Within r2SCAN, host O atom near the interface of a-HfO₂ on a-InGaZn₄O₇ (2.7 Å into the amorphous InGaZn4O7 from interface 1, total charge +1, reaction: O-H → H on another O, sought towards the channel's middle) (remark: one path at one site in one model; not checked against measurements) is found to have a forward barrier height of 0.37 eV, a back-reaction barrier, Eb,rev of 0.33 eV and a reaction energy of 0.05 eV.
A Zn atom (bonded to 4 O at 1.90 to 2.03 Å) in amorphous indium-zinc oxide (1:1 In:Zn) (defect-free, melt-quenched sample 1) was studied in LAK on r2SCAN geometries (remark: such values missed their lab check; a learned potential made the glass), where its ⁶⁷Zn NQCC (C_Q) equals -22.0 MHz.
The reaction P=O + HF → P(F)-OH of one molecule with one P=O bond in borophosphosilicate glass (Si₂₈B₆P₄O₇₅, B:P:Si = 3:2:14) (one typical 1.45 Å bond, attacked P center with r_P–O = 1.45/1.54/1.57/1.60 Å, O of P=O coordinated by 1 P) was studied in r2SCAN+rVV10 (remark: the glass is a bond-switching model; other bonds change too; the highest of 2 saddles), where its ZPE correction to the TS energy (relative to the gas-phase molecule and the empty glass) equals 0.02 eV.
solid Mo(C5H4tBu)2(Se2) (molecular crystal, space group P21/c, 4 formula units per primitive cell) was studied in rev-vdW-DF2, where its density equals 1.822 g/cm3 and its cell edge length parallel to the unique axis equals 13.981 Å.
GeRh₃Y₂ (R-3m, no. 166) was studied in RPBE (remark: not checked against measurements), where its a-axis Drude plasma energy squared equals 10.8 eV² and its cc component of the squared intraband plasma frequency, (ħω_p,cc)² equals 29.8 eV².
Within ωB97M-V//ωB97X-D3(BJ), gaseous FeO(OH)2 (name: dihydroxooxoiron) (remark: spin-contaminated) is found to have an O 2p contribution to the hole orbital after ionisation without geometry relaxation of 88 %, a Fe 3d contribution to the hole orbital after ionisation without geometry relaxation of 10 % and a √⟨r²⟩ of the orbital emptied upon vertical ionization of 1.2 Å.
Within RPBE//rev-vdW-DF2, the SiCl₂I₂–MoSi₂(110) adsorption system (tetragonal substrate, molybdenum/silicon surface termination) (remark: the same calculation in rev-vdW-DF2 missed its lab check on binding energies) is found to have a Gibbs adsorption energy within the harmonic approximation at 200 °C and 10 Pa of 0.20 eV, a Gibbs adsorption energy within the harmonic approximation at 300 °C and 10 Pa of 0.47 eV and a Gibbs adsorption energy within the harmonic approximation at 400 °C and 10 Pa of 0.73 eV.
Within RPBE//rev-vdW-DF2, the dissociation of adsorbed CHNH into adsorbed HCN and H on the N/Ti-terminated TiN(100) surface is found to have an Ea from the adsorbed reactant of 1.54 eV.
InCl₃ on clean anatase TiO₂(101) (molecular adsorption, coverage 0.86 nm⁻²) was studied in r2SCAN+rVV10, where its slab deformation energy equals 0.68 eV, its E_def(adsorbate) equals 0.44 eV, its E_int between the deformed adsorbate and surface equals -3.38 eV, its adsorption energy contribution from nonlocal vdW correlation equals -0.43 eV, its ΔZPE_ads equals 0.03 eV and its highest-frequency harmonic mode of the adsorbate equals 377 1/cm.
Within r2SCAN+rVV10 with HSE06 band edges, arsenic-site fluorine in zinc-blende indium monoarsenide (F-43m, no. 216) (remark: a charge may not be stable; a further charge may be stable; a lower state may be missing; this method missed its lab check) is found to have an upper limit of the stable charge-state range of 2 e.
Within BEEF-vdW on rescaled rev-vdW-DF2 geometries, one Zn atom filling a single Si vacancy 0.6 Å beneath the Co/Si-terminated (100) facet of CoSi (remark: the same calculation in rev-vdW-DF2 missed its lab check on pure metals; the clean slab may be magnetic) is found to have a substitutional energy of Zn at the Si site (μ_Zn and μ_Si from the pure solids) of 0.98 eV.
dissociative electron attachment to gas-phase C₂H₃Cl yielding H⁻ and CHClCH (parent molecule: chloroethylene) was studied in r2SCAN-D4//ωB97X-D3(BJ) (remark: not checked against measurements), where its thermodynamic threshold energy at 0 K equals 3.87 eV.
Within rev-vdW-DF2//r2SCAN+rVV10, the reaction MoCl5 → MoCl4* + Cl* at a full inhibitor layer of acetic acid (bound by AcOH → C2H3O2* + H*; 3.2 per nm²), less one molecule per cell, on bare C54-TiSi2(001) (1.57 nm² cell) (remark: not checked against measurements; the slab has a lower form) is found to have a transition-state energy referenced to the reactants at infinite separation of -4.05 eV, an inhibitor-induced shift in transition-state energy (inhibited minus uninhibited surface, each at its best site) of 2.75 eV and a final-state energy with products adsorbed, relative to reactants at infinite separation of -4.62 eV.
the reaction Mo(PhEt)2* → Mo(cyclo[C(CHCH3)CHCHCHCHCH])(PhEt)* + H* on Mo(110) precovered with 4.6 NH per nm² (1.75 nm² cell, PhEt: ethylbenzene) was studied in harmonic transition-state theory on optB88-vdW//rev-vdW-DF2 (remark: the same calculation in rev-vdW-DF2 missed its lab check on clean surfaces' barriers; any barrier to entering the layer is left out; may be too fast, as any rise to the separated fragments isn't counted), where its log10 γ (reaction probability per gas-phase collision with the surface, no blocking by the layer, 300 °C) equals 0.0.
a 4-layer stack of WSi2N4 in AbBcBbA BcCaCcB AbBcBbA BcCaCcB stacking (anion positions in capital letters, lowest atomic plane first) was studied in rev-vdW-DF2 with spin-orbit coupling (remark: not checked against measurements), where its layer 1 contribution to the CBM (layers counted from the bottom) equals 0.00 %, its layer 2 contribution to the CBM (layers counted from the bottom) equals 50 %, its layer 3 contribution to the CBM (layers counted from the bottom) equals 0.00 % and its layer 4 contribution to the CBM (layers counted from the bottom) equals 50 %.
the gas-phase dissociative ionization e⁻ + ZrCl3(acac) → ZrCl2(acac) + Cl⁺ + 2 e⁻ (acac: acetylacetonato) was studied in B2GP-PLYP-D3(BJ)//ωB97X-D3(BJ) (remark: not checked against measurements), where its thermodynamic threshold energy at 0 K equals 17.18 eV.
Within ωB97M-V//ωB97X-D3(BJ), the reactant complex of the gas-phase ligand exchange Al(CH3)2Cl + Al(C2H5)3 → Al(C2H5)(CH3)2 + Al(C2H5)2Cl (singlet) (remark: not checked against measurements) is found to have a ΔH_298 with respect to the isolated reactants of -89.1 kJ/mol.
An O atom (of a hydroxyl; neighbours Ga at 1.84 Å (which has 4 O), Ga at 1.87 Å (5 O); H at 1.006 Å; 1.01 Å from the defect) at interstitial H (charge +1; as a hydroxyl; nearest metals Ga at 2.3 Å, Ga at 2.4 Å, Ga at 2.4 Å, Ga at 2.8 Å and Ga at 3.0 Å) in amorphous-phase Ga₂O₃ was studied in LAK with a full core hole on r2SCAN geometries (remark: such values missed their lab check; a learned potential made the glass), where its oxygen K-edge absorption threshold shift ΔE relative to the same atom in the absence of the defect equals 2.48 eV and its shift in the center of gravity of the O K-edge absorption relative to the same atom without the defect equals 1.32 eV.
Within ωB97M-V//ωB97X-D3(BJ), the dissociation of ICl⁻ into I and Cl⁻ in the gas phase (remark: not checked against measurements) is found to have a 0 K dissociation energy of 0.94 eV.
Within r2SCAN + Boltzmann transport with a constant mean free path, gamma-TiH (P42/mmc) (r2SCAN structure) (remark: this method missed its lab check; the lattice has imaginary phonons at 295 K in one or more functionals; the bands' parts of the mean Hall coefficient nearly cancel, so unequal scattering could change even its sign; so anisotropic that a polycrystal's value can lie far from the mean) is found to have an effective carrier density derived from the magnitude of the averaged Hall coefficient at 295 K of 37.1 ×10²² cm⁻³ and a ratio of Hall mobility to mean free path (in nm) at 295 K of 0.111 cm2/V·s.
Within harmonic transition-state theory on optB88-vdW//rev-vdW-DF2, the dissociation of adsorbed AlFI into adsorbed AlF and I on the Al/Ni-terminated NiAl(110) surface (remark: the same calculation in rev-vdW-DF2 missed its lab check on barriers) is found to have a log10 of the forward rate constant in s⁻¹ at 200 °C of 10.6, a log10 of the forward rate constant in s⁻¹ at 300 °C of 11.0, a log10 of the forward rate constant in s⁻¹ at 400 °C of 11.3 and a log10 of the reverse rate coefficient in s⁻¹ per surface site at 300 °C, for unit coverages of the reacting species of 10.9.
Within HSE06 on r2SCAN geometries, an O atom (bonded to 1 Ga and 2 Zn; 2.78 Å from the defect) at an O vacancy (charge 0; the missing O was bonded to 1 In and 3 Zn; nearest metals Zn at 1.6 Å, In at 1.6 Å, Zn at 2.3 Å, Zn at 3.0 Å and Zn at 3.1 Å) in reduced-density amorphous InGaZnO₄ (ρ = 4.75 g cm⁻³) (remark: such values missed their lab check; a learned potential made the glass; includes a lasting rearrangement of the glass) is found to have a ¹⁷O C_Q of 5.83 MHz.
an antipolar Pbca ZrO₂ (001) slab in vacuum (6 cation layers) (hkl for a 10.1 × 5.3 × 5.1 Å cell, ε_biax = +3%, bare) was studied in r2SCAN+rVV10 (remark: this method missed its lab check), where its relative change in interlayer spacing from the bulk value for cation layers 1 and 2 (layer 1 at the surface, mean of the two faces) equals 3.0 %, its relative change in interlayer spacing from the bulk value for cation layers 2 and 3 (layer 1 at the surface, mean of the two faces) equals 1.1 % and its relative change in interlayer spacing from the bulk value for cation layers 3 and 4 (layer 1 at the surface, mean of the two faces) equals 0.5 %.
The band of the bend of OH bonded to Hf and three Mg (the lower in wavenumber of 2 such; one mode per cell) at the reacting site after the step O-H* + HfCl4 → O-HfCl3* + HCl on hydroxylated MgO(111), with 13.1 bridging OH per nm² (0.9 nm² cell) was studied in r2SCAN+rVV10 (remark: not checked against measurements; the product may have lower forms), where its IR intensity per cell with the field normal to the surface equals 0.0 km/mol.
The reaction Ru(C6H6)(chd) → C12H13Ru* + H* (by C-H scission; Ru(C6H6)(chd) = (benzene)(1,3-cyclohexadiene)ruthenium) on a-WO₃ with 4.1 OH/nm² (W native oxide model) (1.46 nm² supercell) was studied in optB88-vdW//r2SCAN+rVV10 (remark: not checked against measurements; one patch of a glass that a learned potential made), where its final-state energy with products adsorbed, relative to reactants at infinite separation equals -0.18 eV.
Within r2SCAN+rVV10//rev-vdW-DF2, C40 VSi2 (P6222) (remark: only collinear orders in a small cell were searched) is found to have a total magnetization per formula unit of 0.25 μB and a maximum on-site magnetic moment of 0.24 μB.
The band of the Si-H stretch of SiH bonded to three Si (one mode per cell) at the reacting site after the step SiHCl3(g) → SiCl3* + H* (at the two atoms of one dimer (bare Si and bare Si)) on bare silicon (001) surface with a 2×1 reconstruction (cell area 2.4 nm²) was studied in rev-vdW-DF2 (remark: not checked against measurements; the product may have lower forms), where its IR intensity per cell with the field normal to the surface equals 8.4 km/mol.
Within PW6B95-D3(BJ)//ωB97X-D3(BJ), the gas-phase reaction Al(CH3CH(CH3)O)(CH3)2 + Si(NH2)4 → Al(CH3)2(NH2) + Si(NH2)3(OCH(CH3)2) (second reactant: a molecular model of an amino group; surface modeled: silicon nitride) (remark: not checked against measurements) is found to have a singlet TS enthalpy at 298 K with respect to the isolated reactants (step 1 of 2) of -64.0 kJ/mol.
Within r2SCAN, wurtzite Al0.67Sc0.33N with B on 8.33% of the cation sites ((0001) film at +3% biaxial strain, one quasi-random Al28Sc16B4N48 cell) (remark: the same calculation in HSE06 missed its lab check) is found to have a computed bandgap (counting any defect levels) of 2.5 eV.
Within r2SCAN ΔSCF on r2SCAN+rVV10 geometries, an N atom (bonded to 2 C and Si, and to Al of the surface) of intact adsorbed SiH2(NMe2)2 on amorphous Al2O3 with 7.2 OH per nm² (coverage 0.90 per nm²) (remark: not checked against measurements; one small patch, and a learned potential made the glass; the surface is metastable, as it has a lower form) is found to have a core-level N 1s binding-energy shift (relative to N bonded to 2 C and Si in gaseous SiH2(NMe2)2) of 0.82 eV, an initial-state part of the N 1s shift (relative to N bonded to 2 C and Si in gaseous SiH2(NMe2)2) of 1.85 eV and a final-state (screening) part of the N 1s shift (relative to N bonded to 2 C and Si in gaseous SiH2(NMe2)2) of -1.03 eV.
Within PBE0-D3(BJ), gaseous InF3(SMe2) is found to have a molecular dipole of 6.47 D, a HOMO eigenvalue of -8.76 eV, a computed HOMO/LUMO gap, ΔEH-L of 6.94 eV, a zero-point vibrational energy of 217.6 kJ/mol, a standard molar entropy S°_m(298 K) of 452 J/(mol K) and an ω of the strongest IR band (harmonic) of 602 1/cm.
gaseous Cu(allyl)2 (name: bis(allyl)copper) was studied in ωB97M-V//ωB97X-D3(BJ), where its anion energy change on relaxation from the neutral geometry (with rearrangement) equals -1.24 eV.